{"formula": "TaSi2", "sg": "P6222, hexagonal", "case": "vacancy-mediated migration of Sb, on Si's site, paired with a vacancy of Si, rich limits set by the pure elements or spontaneous vacancies, ignoring other compounds", "xc": "PBEsol on r2SCAN geometries", "remark": "the same calculation in r2SCAN missed its lab check; diffusion in real samples may be far faster", "activation energy of diffusion with equilibrium vacancies, Ta-rich [eV]": 2.00, "activation energy of diffusion with equilibrium vacancies, Si-rich [eV]": 2.87}
{"formula": "Ti2AlC", "sg": "P63/mmc, hexagonal", "case": "vacancy-mediated migration of Bi, on Al's site, paired with a vacancy of Al", "xc": "optB86b-vdW on r2SCAN geometries", "remark": "the same calculation in r2SCAN missed its lab check; diffusion in real samples may be far faster", "diffusion activation energy at the equilibrium vacancy concentration, bulk Al reference [eV]": 3.57}
{"formula": "IrO2", "sg": "P42/mnm", "case": "Ca migration by the vacancy mechanism, on Ir's site, paired with a vacancy of Ir, rich limits set by the pure elements or spontaneous vacancies, ignoring other compounds", "xc": "RPBE on r2SCAN geometries", "remark": "the same calculation in r2SCAN missed its lab check; a structure wasn't relaxed in its final electronic state; diffusion in real samples may be far faster", "activation energy of diffusion with equilibrium vacancies, Ir-rich [eV]": 6.35, "activation energy of diffusion with equilibrium vacancies, O-rich [eV]": 4.53}
{"formula": "TiAl3", "sg": "I4/mmm, tetragonal", "case": "vacancy-mediated migration of Ir, starting from Ir on Al's site and a vacancy of Al, whose lowest pair has Ir moved to Ti's site, rich limits set by the pure elements or spontaneous vacancies, ignoring other compounds", "xc": "PBEsol on r2SCAN geometries", "remark": "the same calculation in r2SCAN missed its lab check; diffusion in real samples may be far faster", "activation energy of diffusion with equilibrium vacancies, Ti-rich [eV]": 3.01, "activation energy of diffusion with equilibrium vacancies, Al-rich [eV]": 3.55}
{"formula": "ZrB2", "sg": "P6/mmm, hexagonal", "case": "vacancy-mediated migration of Bi, on Zr's site, paired with a vacancy of Zr, rich limits set by the pure elements or spontaneous vacancies, ignoring other compounds", "xc": "r2SCAN", "remark": "this method missed its lab check; may not be converged with the cell's size; an upper bound; diffusion in real samples may be far faster", "activation energy of diffusion with equilibrium vacancies, Zr-rich [eV]": 9.97, "activation energy of diffusion with equilibrium vacancies, B-rich [eV]": 6.77}
{"formula": "ScAl", "sg": "Pm-3m", "case": "W migration by the vacancy mechanism, on Al's site, paired with a vacancy of Al, rich limits set by the pure elements or spontaneous vacancies, ignoring other compounds", "xc": "PBEsol on r2SCAN geometries", "remark": "the same calculation in r2SCAN missed its lab check; the whole cell distorts, so it may depend on the cell's size; an upper bound; diffusion in real samples may be far faster", "activation energy of diffusion with equilibrium vacancies, Sc-rich [eV]": 3.56, "activation energy of diffusion with equilibrium vacancies, Al-rich [eV]": 4.50}
{"formula": "TiB2", "sg": "P6/mmm, hexagonal", "case": "vacancy-mediated migration of Zr, on Ti's site, paired with a vacancy of Ti, rich limits set by the pure elements or spontaneous vacancies, ignoring other compounds", "xc": "r2SCAN", "remark": "this method missed its lab check; may not be converged with the cell's size; diffusion in real samples may be far faster", "activation energy of diffusion with equilibrium vacancies, Ti-rich [eV]": 11.53, "activation energy of diffusion with equilibrium vacancies, B-rich [eV]": 8.17}
{"formula": "NiSi2", "sg": "Fm-3m, cubic", "case": "vacancy-mediated migration of Os, on Ni's site, paired with a vacancy of Ni, rich limits set by the pure elements or spontaneous vacancies, ignoring other compounds", "xc": "PBEsol on r2SCAN geometries", "remark": "the same calculation in r2SCAN missed its lab check; diffusion in real samples may be far faster", "activation energy of diffusion with equilibrium vacancies, Ni-rich [eV]": 6.80, "activation energy of diffusion with equilibrium vacancies, Si-rich [eV]": 5.45}
{"formula": "RhSi", "sg": "Pnma, orthorhombic", "case": "vacancy-mediated migration of La, on Si's site, paired with a vacancy of Si, axes b < a < c, rich limits set by the pure elements or spontaneous vacancies, ignoring other compounds", "xc": "PBEsol on r2SCAN geometries", "remark": "the same calculation in r2SCAN missed its lab check; may not be converged with the cell's size; diffusion in real samples may be far faster", "activation energy of diffusion with equilibrium vacancies, Rh-rich [eV]": 1.76, "activation energy of diffusion with equilibrium vacancies, Si-rich [eV]": 3.53}
{"formula": "ZrC", "sg": "Fm-3m, cubic", "case": "vacancy-mediated migration of Mn, on Zr's site, paired with a vacancy of Zr, rich limits set by the pure elements or spontaneous vacancies, ignoring other compounds", "xc": "r2SCAN", "remark": "this method missed its lab check; a lower path may be missing; diffusion in real samples may be far faster", "activation energy of diffusion with equilibrium vacancies, Zr-rich [eV]": 10.99, "activation energy of diffusion with equilibrium vacancies, C-rich [eV]": 9.85}
{"formula": "VN", "sg": "P-6m2", "case": "Os migration by the vacancy mechanism, on V's site, paired with a vacancy of V, rich limits set by the pure elements or spontaneous vacancies, ignoring other compounds", "xc": "RPBE on r2SCAN geometries", "remark": "the same calculation in r2SCAN missed its lab check; diffusion in real samples may be far faster", "activation energy of diffusion with equilibrium vacancies, V-rich [eV]": 6.27, "activation energy of diffusion with equilibrium vacancies, N-rich [eV]": 4.32}
{"formula": "RuSi", "sg": "Pm-3m, cubic", "case": "vacancy-mediated migration of Zn, on Si's site, paired with a vacancy of Si, rich limits set by the pure elements or spontaneous vacancies, ignoring other compounds", "xc": "optB86b-vdW on r2SCAN geometries", "remark": "the same calculation in r2SCAN missed its lab check; may not be converged with the cell's size; diffusion in real samples may be far faster", "activation energy of diffusion with equilibrium vacancies, Ru-rich [eV]": 1.99, "activation energy of diffusion with equilibrium vacancies, Si-rich [eV]": 2.59}
{"formula": "Ni2Al3", "sg": "P-3m1", "case": "Fe migration by the vacancy mechanism, on Ni's site, paired with a vacancy of Ni, rich limits set by the pure elements or spontaneous vacancies, ignoring other compounds", "xc": "PBEsol on r2SCAN geometries", "remark": "the same calculation in r2SCAN missed its lab check; the whole cell distorts, so it may depend on the cell's size; diffusion in real samples may be far faster", "activation energy of diffusion with equilibrium vacancies, Ni-rich [eV]": 4.76, "activation energy of diffusion with equilibrium vacancies, Al-rich [eV]": 3.21}
{"formula": "Ru2Al3", "sg": "I4/mmm, tetragonal", "case": "vacancy-mediated migration of W, on Ru's site, paired with a vacancy of Ru, rich limits set by the pure elements or spontaneous vacancies, ignoring other compounds", "xc": "r2SCAN", "remark": "this method missed its lab check; an upper bound; diffusion in real samples may be far faster", "activation energy of diffusion with equilibrium vacancies, Ru-rich [eV]": 5.68, "activation energy of diffusion with equilibrium vacancies, Al-rich [eV]": 3.76}
{"formula": "TiSi", "sg": "Pnma", "case": "In migration by the vacancy mechanism, on Si's site, paired with a vacancy of Si, axes b < c < a, rich limits set by the pure elements or spontaneous vacancies, ignoring other compounds", "xc": "PBEsol on r2SCAN geometries", "remark": "the same calculation in r2SCAN missed its lab check; diffusion in real samples may be far faster", "activation energy of diffusion with equilibrium vacancies, Ti-rich [eV]": 4.25, "activation energy of diffusion with equilibrium vacancies, Si-rich [eV]": 5.96}